We ran DFT-PBEsol on SnSi5 (Imm2) (-2% biaxial strain in the (001) plane) and found that its lowest zone-center optical phonon frequency (negative if imaginary) is 77.60 1/cm.
When MoTiTe4 (P4/mmm, tetragonal) (-1.5% biaxial strain in the (001) plane) is calculated with DFT-PBEsol, the volume per atom is 25 Å³/atom.
When an isolated sheet of GaS (+1.2% biaxial strain in its plane) is calculated with HSEsol, the calculated electronic band gap is 3.0 eV.
When NaFe3F10 (I-42m, tetragonal) is calculated with PBE+U, the formation energy from the elements is -2.5 eV atom⁻¹.
We ran DFT-PBEsol on Hg3S2Se (P31m, trigonal) (on the lattice of Cd3S2Se) and found that its calculated electronic band gap is 0.0 eV.
When Pd3TeSe5 (P31m, trigonal) is calculated with rSCAN, the electronic density of states near the Fermi level (within about 0.2 eV) is 0.380 states/eV per atom.
We ran DFT-PBEsol on HfNb3O8 (C2/m, monoclinic) and found that its formation energy from the elements is -2.8 eV atom⁻¹.
We ran MACE-MPA-0 (machine-learned potential) on NbIr3 (Pm-3m) and found that its incompressibility is 375 GPa.
Measurements on BaO (rock salt, Fm-3m) find a density of 5.992 g/cm³ (298 K, X-ray density). When BaO (P4/nmm, tetragonal) is calculated with PBE+D3(BJ), the mass density is 6.262 g/cc.
When CoPtAl2 (Imm2) is calculated with DFT-PBE, the formation energy from the elements is -0.8 eV atom⁻¹.
When HfNiGe2 (Pmn21) (+1.2% uniaxial strain along [001]) is calculated with DFT-PBEsol, the cell parameter a is 3.871 angstrom, the cell parameter along the b axis is 5.949 angstrom, the unit-cell edge length c is 5.466 angstrom, the mass density is 10.09 g/cc, the mean NN distance is 2.468 angstrom and the minimum first-shell distance around Hf is 2.701 angstrom.
We ran rSCAN on FeCoNi2B4 (Pmm2, orthorhombic) and found that its net magnetic moment μ is 0.2 μ_B/atom.